DFT results

crystal & symmetry & case & theory & remark & highest Γ-point phonon frequency [1/cm] & measured \\
\hline
Mg2Hg3Zn3Te8 & P3m1, #156 & - & DFT (PBEsol) & without LO-TO splitting & 277 & - \\
Ga4N3As & Pmm2, #25 & - & HSE06 hybrid DFT & without LO-TO splitting & 618 & - \\
KRb4CuO2Se & P4/mmm, #123 & - & MACE-MPA-0 (machine-learned potential) & without LO-TO splitting & 622 & - \\
ScRu3C & Pm-3m, #221 & - & DFT (PBEsol) & without LO-TO splitting & 556 & - \\
Ba3FeBi2O9 & P-3m1, #164 & at 1.5 GPa & r2SCAN meta-GGA & without LO-TO splitting & 576 & - \\
HfPdAgAl & F-43m, #216 & at 5 GPa & DFT-LDA & without LO-TO splitting & 246 & - \\
TaWIr6 & P4/mmm, #123 & - & PET-OMat-S (machine-learned potential) & without LO-TO splitting & 187 & - \\
In4P2AsSb & I-4 & - & GFN1-xTB (tight binding) & without LO-TO splitting & 333 & - \\
Cu3Au-type TiIr3 & - & - & DFT-LDA & without LO-TO splitting & 219 & - \\
L12 zirconium trialuminide & - & at 6 GPa & HSE06 hybrid DFT & without LO-TO splitting & 358 & - \\
CuScS2 & I-42d, #122 & on the lattice of CuInS2 & r2SCAN meta-GGA & without LO-TO splitting & 352 & - \\
In2CO & I-42d & - & HSE06 hybrid DFT & without LO-TO splitting & 667 & - \\
Hg2SeTe & R3m, #160 & +4.5% biaxial strain in the (11-20) plane & SG4 & without LO-TO splitting & 153 & - \\
ZrSiP2 & Pm & - & DFT (PBEsol) & without LO-TO splitting & 498 & - \\
vanadium dioxide(R) & - & - & DFT (PBEsol) & without LO-TO splitting & 696 & VO2 (low-temperature phase, P21/c): highest zone-centre phonon 710 cm⁻¹ (infrared-active, E perpendicular to a_m, infrared spectroscopy) \\
Zr2CuAs4 & P-4m2, #115 & - & DFT (PBEsol) & without LO-TO splitting & 247 & - \\